Computed values

Formula  Space group  Case  Method  Remark  Result
the reaction CoCl2* → CoCl* + Cl* on Al/Co-terminated CoAl(110) precovered with 5.5 C2H5 per nm²  -  0.91 nm² cell  rev-vdW-DF2  this method missed its lab check on clean surfaces' barriers; the program warned about an electronic state; the layer rearranges into a higher form than its reference, and a lower one may exist; the saddle has no imaginary mode on a rigid slab; the search may have missed a lower arrangement of the layer  reverse activation barrier from the separately adsorbed products 1.18 eV
cubic silicon  #227  rhenium on the silicon site at the undissociated screw dislocation, Burgers vector 1/2⟨110⟩, line along ⟨110⟩, core structure: glide set, reconstructed with a double period, one defect per 15.4 Å of line  r2SCAN meta-GGA  -  distance from Re to its nearest atom (at the core, charge -1) 2.33 Å; Löwdin charge of Re (at the core, charge -1) 0.04 e; distance of its best site from the core's centre (charge -1) 1.4 Å; excess Voronoi volume of its best site in the clean core (charge -1) 4.7 %
amorphous Ga-Zn-O with Ga:Zn = 2:1  -  Ga atom (bonded to 5 O; 2.48 Å from the defect) at interstitial H (charge +1; as a hydroxyl; nearest metals Ga at 2.5 Å, Ga at 2.6 Å, Ga at 2.7 Å, Zn at 2.9 Å and Ga at 2.9 Å)  r2SCAN meta-GGA  such values missed their lab check; a learned potential made the glass; includes a lasting rearrangement of the glass  quadrupole coupling C_Q of ⁷¹Ga 10.7 MHz; field-gradient asymmetry η 0.80
second transition state in the aqueous oxidation of the Si-Si bond of Si(OH)3-Si(OH)3 (a cluster model of silicon) by peracetic acid  -  3 further explicit waters, etchant at 1 mol/L, multistep oxidation; at this point: Si-O forms, Si-Si breaks, O-O breaks and H transfer  B3LYP-D4/C-PCM  -  Si-Si distance (bond to the leaving group) 2.417 Å; magnitude of the imaginary frequency 370 cm-1
aqueous cleavage of the Si-Sb bond of SiH2(OH)-SbH2 (a cluster model of antimony-doped silicon) by F⁻ with NH4⁺  -  with 3 extra water molecules treated explicitly, 1 mol L⁻¹ preassembled etchant, via an associative pathway  ωB97M-V/SMD//B3LYP-D4  this method missed its lab check  electronic energy of the reactant complex relative to the separated reactants -43.2 kJ/mol; electronic energy of the first intermediate relative to the separated reactants (adduct) -46.4 kJ/mol; electronic energy of the second transition state relative to the separated reactants (Si-Sb breaks) -44.9 kJ/mol; electronic energy of the second intermediate relative to the separated reactants (with the bond broken and a new group on the center) -48.0 kJ/mol; electronic energy of the third transition state relative to the separated reactants (H transfer) -22.8 kJ/mol; electronic energy of the product complex relative to the separated reactants -91.9 kJ/mol
amorphous In-Zn-O with In:Zn = 1:2  -  In atom (neighbours O at 2.08, 2.10, 2.11 and 2.16 Å; H at 1.83 Å; nearest metal Zn at 2.85 Å; 1.83 Å from the defect) at interstitial H (charge -1; as H on metal; nearest metals In at 1.8 Å, Zn at 1.9 Å, Zn at 2.1 Å, In at 2.9 Å and In at 2.9 Å)  r2SCAN ΔSCF  not checked against measurements; a learned potential made the glass; usually not the lowest form at this charge; without the cell's charged background, about 0.2 eV higher per unit of positive charge  core-level In 3d binding-energy shift (relative to its element's mean in the defect-free film) -0.33 eV
the transition state of the gas-phase ligand exchange ScBr3 + SiH2I2 → ScBr2I + SiH2BrI  -  singlet path  ωB97X-D3(BJ)  -  magnitude of the imaginary frequency 126 cm-1; total Hirshfeld charge on the first reactant's atoms -0.10 e
HfO<sub>2</sub>/SiO<sub>2</sub> on a (001)-oriented silicon substrate  -  Si atom (bonded to 3 O at 1.66 to 1.84 Å and 1 Hf at 2.80 Å; 1.3 Å from the defect's centre; 0.7 Å into the amorphous SiO2 from the SiO2/HfO2 interface nearest the channel's upper face) at an O vacancy (charge 0; 0.1 Å into the amorphous HfO2 from the SiO2/HfO2 interface nearest the channel's upper face) in a stack  HSE06 ΔSCF  atoms' shifts narrowly missed their lab check; one small model of the interface; includes a wider rearrangement of the stack; atoms move off their sites; the frozen core made Si's shifts 12% too large in test molecules  core-level Si 2p binding-energy shift (relative to the same atom without the defect) -0.85 eV